## FeCo in Amm2
TASK results
density of states within about 0.4 eV of the Fermi level: 0.865 states/eV per atom
spin polarisation near the Fermi level: -73.31 %
largest spin moment on one atom: 2.772 μB
experimental value: FeCo (Pm-3m): ordered moment = 2.9 μB (for Fe)

## TaAu₄ in C2/m, lattice parameters set to VAu₄ values
WC results
density of states within about 0.4 eV of the Fermi level: 0.692 states/eV per atom

## Ta₃TiCo₂ in Fmm2
r²SCAN results
density of states within about 0.4 eV of the Fermi level: 0.971 states/eV per atom

## GdSnO in C2/m
r²SCAN results
density of states within about 0.4 eV of the Fermi level: 0.337 states/eV per atom
shear modulus (Hill average): 43.43 GPa
Young's modulus (Hill average): 110.4 GPa
highest zone-centre vibration of the computed cell: 437.8 cm⁻¹
largest spin moment on one atom: 6.905 μB
Poisson's ratio (Hill average): 0.271

## WMo₂O₈ in P3̄m1, (0001) plane strained biaxially by +1.5%
BEEF-vdW results
density of states within about 0.4 eV of the Fermi level: 0.300 states/eV per atom

## AgAu3In8 in Pm-3m
OFR2 results
density of states within about 0.4 eV of the Fermi level: 0.338 states/eV per atom

## FeTaTeSe₂ in Pm
MS-B86bl results
remark: not the ground state
density of states within about 0.4 eV of the Fermi level: 0.367 states/eV per atom
spin polarisation near the Fermi level: -39.38 %
largest spin moment on one atom: 2.725 μB

## ScNiGe in Pnma, lattice parameters set to TiNiGe values
r²SCAN results
density of states within about 0.4 eV of the Fermi level: 0.416 states/eV per atom

## Ag₂InSnSb₂ in Cm
r²SCAN results
remark: doubtful: the k-mesh, or the interpolation on it, may be too coarse
density of states within about 0.4 eV of the Fermi level: 0.396 states/eV per atom
highest zone-centre vibration of the computed cell: 144.3 cm⁻¹

## D1a WNi₄
LDA results
density of states within about 0.4 eV of the Fermi level: 0.946 states/eV per atom

## VMo₃ in Fm3̄m
MS-PBEl results
density of states within about 0.4 eV of the Fermi level: 0.541 states/eV per atom
energy of mixing from Mo and V in the Im-3m structure: -110.5 meV/atom

## Ta₂W₂S₇Se in P3m1
optB86b-vdW results
density of states within about 0.4 eV of the Fermi level: 0.440 states/eV per atom

## CaMo₂O₅ in P2₁/m, (100) plane strained biaxially by -1.5%
GGA-PBEsol results
remark: doubtful: it relaxed to a cell whose proportions differ from the given one's by over 8%
density of states within about 0.4 eV of the Fermi level: 0.433 states/eV per atom
energy relative to the unstrained cell: 4.598 meV/atom
mean in-plane stress, positive in tension: -3.930 GPa

## SrAu2Zn2 in Fmmm
BLYP results
density of states within about 0.4 eV of the Fermi level: 0.425 states/eV per atom

## RuPd₂NiGe₂ in P4̄m2
vdW-DF3-opt1 results
density of states within about 0.4 eV of the Fermi level: 0.822 states/eV per atom

## HfZr₂N₃ in P6̄m2, lattice parameters set to HfNb₂N₃ values
HSE06 results
density of states within about 0.4 eV of the Fermi level: 0.245 states/eV per atom

## PdSi₂ in Fm3̄m
r²SCAN results
density of states within about 0.4 eV of the Fermi level: 0.269 states/eV per atom

## TiV₃C₄ in Pm3̄m
HSE06 results
density of states within about 0.4 eV of the Fermi level: 0.361 states/eV per atom

## AlB2-type hafnium diboride in P6/mmm
M11-L results
density of states within about 0.4 eV of the Fermi level: 0.103 states/eV per atom

## NiCd₂Zn₃O₆ in R3
LDA results
density of states within about 0.4 eV of the Fermi level: 0.269 states/eV per atom
spin polarisation near the Fermi level: -91.15 %
largest spin moment on one atom: 1.493 μB

## In2Ge2ScGaSe6 in C2
r²SCAN results
density of states within about 0.4 eV of the Fermi level: 0.230 states/eV per atom

## InGaAl₄N₂As₄ in Cm
r2SCAN+SOC results
density of states within about 0.4 eV of the Fermi level: 0.062 states/eV per atom

## V₃In in P4/mmm
r2SCAN-L results
density of states within about 0.4 eV of the Fermi level: 0.828 states/eV per atom

## In₄B₂As₃Sb₃ in P3m1
r2SCAN+SOC results
remark: doubtful
density of states within about 0.4 eV of the Fermi level: 0.150 states/eV per atom